Fe₅Sn₂Ge (space group I4/mmm) | GGA-PBEsol | calculated energy gap 0.00 eV
Ag₂CdSiSe₂Te₂ (space group Pc) | sX-LDA (remark: doubtful: it includes the strain energy of another functional's geometry) | energy relative to the Fmm2 ordering -8.045 meV/atom